Computed values

Ag2In2TeSe3 [C2], Sn on In's site, in the growth that favours it most | r2SCAN+rVV10 with HSE06 band edges | defect formation energy at the valence band maximum (q = +1) -0.12 eV | defect formation energy at the valence band maximum (q = 0) 0.79 eV | defect formation energy at the valence band maximum (q = -1) 1.91 eV